{"formula": "Sc3Ge2(001)", "sg": "P4/mbm, #127", "xc": "r²SCAN", "surface energy σ [J/m2]": 1.61}
{"formula": "CaY2O(10-14)", "sg": "R-3m, #166", "xc": "r²SCAN", "surface energy σ [J/m2]": 0.76}
{"formula": "pyrite-type Ir3Te8(10-11)", "sg": "R-3, #148", "xc": "r²SCAN+rVV10", "surface energy σ [J/m2]": 0.85}
{"formula": "ScPd6Si4(20-21)", "sg": "P-6m2, #187", "xc": "r²SCAN", "surface energy σ [J/m2]": 1.34}